Calculated properties

Formula	Case	Method	Remark	Share of the conduction band edge on Ti [%]	Spin splitting of the conduction band edge (minority minus majority) [eV]
Ti-doped β-Ga2O3 (C2/m, 2.5% of Ga sites substituted, 9.5×10²⁰ cm⁻³)	neutral dopants periodically arranged on sites with 6-fold oxygen coordination, undoped lattice constants from r2SCAN, SOC omitted	LAK on r²SCAN geometries	not checked against measurements; dopant states pin the Fermi level, so the carrier count is an estimate	7.3	0.018